Calculated properties

r2SCAN meta-GGA predicts that the (10-10) Fe2W surface [No. 194] (top layer W2Fe, then 2 Fe) has a work function φ of 4.51 eV.
r2SCAN meta-GGA predicts that the (10-10) CuNi3 surface [No. 187] (top layer NiCu, then 2 Ni) has a work function φ of 4.82 eV.
r2SCAN meta-GGA gives the (100) Ga2PtTi3 surface [No. 123] (top layer half a plane of PtGa2, then 3 Ti) a work function φ of 4.41 eV.
r2SCAN meta-GGA gives the (102) Fe5Mn surface [No. 38] (top layer Fe, then Fe and 2 Fe) a work function φ of 4.17 eV.